Computed values

BaRuSn4 in I4/mcm by r2SCAN -> ρλ figure of merit along the worst transport axis 79.6 ×10⁻¹⁶ Ω m²
AgSnSe2 in R-3m by r2SCAN (remark: metallic, and in good metals electrons carry most of the heat) -> B/G ratio 2.41, longitudinal speed of sound 3.88 km s⁻¹, shear wave velocity 2.01 km s⁻¹, Debye sound velocity v_D 2.25 km s⁻¹, Debye temperature θ_D 235 K, minimum lattice thermal conductivity 0.54 W/mK